Calculated properties

spinel MgY2Se4, hafnium-for-yttrium substitution, Hf doping level: 25% | B3LYP | calculated width of the largest electronic gap close to EF: 1.802 eV | calculated energy separation between the highest filled and lowest empty states: 0.000 eV
Al5InGa2P6As2 (space group P1) | PBEsol | calculated width of the largest electronic gap close to EF: 1.392 eV | calculated energy separation between the highest filled and lowest empty states: 1.392 eV